Computed values

formula & symmetry & method & remark & result \\
\hline
AgCd & No. 123 & r2SCAN & - & basal-plane ρλ 8.881 10⁻¹⁶ Ω m²; ρ × λ parallel to the c axis 9.024 10⁻¹⁶ Ω m² \\
W$_3$Fe & No. 225 & PBEsol & not the ground state & Debye temperature from elastic constants 356.2 K \\